Simulation summary

formula  symmetry  functional  cell volume per atom [Å³/atom]
DyHTe  P-6m2  GGA-PBE  19.5
Zr6CuSn  Fm-3m  r²SCAN  21.1